{"compound": "NiF2 (100) grown on Te (10-10)", "method": "r2SCAN+rVV10", "work of separation [J/m²]": 0.414, "shortest distance across [Å]": 2.98, "interface dipole [eV]": 1.08}
{"compound": "monolayer InSe on CoSi2(111)", "method": "r2SCAN+rVV10 with HSE06 band edges", "remark": "this method failed a lab check: a barrier's change between two contacts, against spectra", "electron barrier [eV]": 0.656, "hole barrier [eV]": 1.76}
{"compound": "P21/c Ag2SiS3(001) on Fm-3m PbTe(100)", "method": "r2SCAN+rVV10 with HSE06 band edges", "valence offset (film less substrate) [eV]": -0.734, "conduction offset (film less substrate) [eV]": 1.39}
{"compound": "monolayer GeI2 stacked on monolayer WSe2", "method": "r2SCAN+rVV10", "binding energy [meV/Å²]": 13.1, "spacing [Å]": 3.67, "interface dipole [eV]": -0.0395}
{"compound": "PdIn on top of CdTe (001)", "method": "r2SCAN with HSE06 band edges", "remark": "this method failed a lab check: a barrier's change between two contacts on one III–V crystal; this method failed a lab check: a barrier's change between two nitrides or other such compounds on Si or Ge", "electron barrier [eV]": 0.387, "hole barrier [eV]": 0.856}
{"compound": "Ta3Pt on amorphous Al2O3", "method": "DFT-r2SCAN", "remark": "a learned potential made the glass; this method failed a lab check: effective work function on HfO₂", "effective work function [eV]": 3.99}
{"compound": "CrSb (0001) grown on Ag5SbS4 (110)", "method": "r2SCAN+rVV10", "shortest distance across [Å]": 2.37, "interface dipole [eV]": -2.22}
{"compound": "monolayer MoxW1−xSe2 (x = 0.25) stacked on monolayer MoTe2", "method": "r2SCAN+rVV10 with HSE06 band edges", "electron barrier from the lower sheet into the upper [eV]": 0.117}
{"compound": "film of Pt (111) on LiYF4 (101)", "method": "r2SCAN+rVV10", "spacing [Å]": 2.28}
{"compound": "Si3Ge (210) [diamond structure (310)] grown on MgB4 (001)", "method": "r2SCAN+rVV10", "work of separation [J/m²]": 2.34, "shortest distance across [Å]": 1.99, "interface dipole [eV]": 0.548}
{"compound": "P63/mmc Mg(0001) on P63/mmc MnAs(10-10)", "method": "r2SCAN+rVV10", "work of separation [J/m²]": 1.34, "shortest distance across [Å]": 2.56, "contact potential [eV]": -1.06}
{"compound": "CdBr2 (0001) grown on Si (111)", "method": "r2SCAN+rVV10", "shortest distance across [Å]": 3.62}